Crystal & Space group & Functional & v$_{L}$ (polycrystal) [km/s] & Polycrystalline transverse sound velocity [km/s] & Elastic-constant Debye temperature T$_{D}$ [K] \\
\hline
HfPt$_{7}$ & Fm-3m, no. 225 & PET-OMAD-S (machine-learned potential) & 4.140 & 1.953 & 263.2 \\
MoPt$_{3}$ & Pmmm, no. 47 & r2SCAN & 4.979 & 2.661 & 357.4 \\